First-principles data

At the HSE06 + spin-orbit coupling level, a Ga0.4375Al0.5625N/GaN heterostructure, strained to Ga0.4375Al0.5625N (0001) (remark: this method failed a lab check: barrier for holes) shows a valence band lineup (Ga0.4375Al0.5625N measured from GaN) of -0.509 eV. According to r²SCAN+rVV10, the interface between Pt(001) and PbO(001) (remark: this method failed a lab check: a work of adhesion's change between two substrates) has a W_sep of 1.43 J/m^2, a min(W_sep, 2γ_metal) of 1.43 J/m^2 and a θ_c of 115 deg. According to r²SCAN+rVV10, the interface between Al3Sc(111) and β-silicon nitride-type Si3N4(10−10) (remark: this method failed its lab check) has a W_sep of 2.36 J/m^2, a min(W_sep, 2γ_metal) of 2.36 J/m^2 and a θ_c of 55 deg. According to r²SCAN+rVV10 with HSE06 band edges, Pnnm RuSb2(110) on P21/m ZrS3(001) has a valence band lineup (RuSb2 measured from ZrS3) of 1.14 eV and a conduction band lineup (RuSb2 measured from ZrS3) of -0.31 eV. According to DFT (r2SCAN), the Fe3Ni/amorphous HfO2 interface (remark: a learned potential made the glass; this method failed a lab check: effective work function on HfO₂) has an effective work function of 4.177 eV. At the DFT (r2SCAN) level, the interface between Au2Ga and Si(110) shows a γ_int of 0.35 J/m^2. At the r²SCAN+rVV10 level, tetragonal Pd4Se(100) deposited on trigonal Mg4Ta2O9(0001) (remark: this method failed a lab check: work of separation) shows a W_sep of 0.94 J/m^2. At the r²SCAN+rVV10 with HSE06 band edges level, Ibam SiS2(100) on P-3m1 BaMg2Bi2(0001) shows a valence band lineup (SiS2 measured from BaMg2Bi2) of -3.67 eV and a conduction band lineup (SiS2 measured from BaMg2Bi2) of -0.37 eV. At the DFT (r2SCAN) level, interfacial Y_Ti in the C49-TiSi2(131)/Si(111) contact (0.65×10¹⁴ per cm²) (remark: an idealized interface; this method failed its lab check) shows a segregation energy referenced to the C49-TiSi2 interior (negative favours the interface) of -1.67 eV and an electron Schottky barrier height shift, doped minus undoped of -0.04 eV. At the r²SCAN+rVV10 level, CuPd(110) on TaN-ended TaN(0001) (ε-TaN structure) shows a W_sep of 2.35 J/m^2, a min(W_sep, 2γ_metal) of 2.35 J/m^2, a θ_c of 78 deg and an interfacial separation of 2.04 Å. According to r²SCAN with HSE06 band edges, the interface between RuB2 and 4H-SiC(000-1) (remark: this method failed its lab check) has a Φ_Bn of 1.15 eV and a Φ_Bp of 1.98 eV. At the r²SCAN+rVV10 level, I41/a SrMoO4(101) on P21/m HfS3(001) shows a W_sep of 0.31 J/m^2, a shortest distance across the interface of 3.01 Å and an interface dipole barrier of -0.11 eV. At the r²SCAN with hybrid band edges level, amorphous La0.6Zr0.4O1.7 in contact with GaN (remark: a learned potential made the glass) shows a valence-edge offset (barrier for holes from GaN into La0.6Zr0.4O1.7) of 0.683 eV. According to HSE06 + spin-orbit coupling, a Ga0.1875Al0.8125P/GaP0.9375As0.0625 heterostructure, strained to GaP (001) has a conduction band lineup (GaP0.9375As0.0625 measured from Ga0.1875Al0.8125P) of 0.490 eV, a valence band lineup (Ga0.1875Al0.8125P measured from GaP0.9375As0.0625) of -0.544 eV, a theoretical bandgap of Ga0.1875Al0.8125P of 2.208 eV and a theoretical bandgap of GaP0.9375As0.0625 of 2.154 eV. According to r²SCAN+rVV10 with HSE06 band edges, hexagonal MoTe2(0001)/tetragonal ScVO4(100) has a valence band lineup (MoTe2 measured from ScVO4) of 3.49 eV and a conduction band lineup (MoTe2 measured from ScVO4) of 0.56 eV. According to r²SCAN+rVV10, tetragonal Mo2B(101) deposited on hexagonal Re(10-10) has a W_sep of 5.91 J/m^2, a shortest distance across the interface of 2.20 Å and a ΔΦ (Mo2B relative to Re) of -0.73 eV.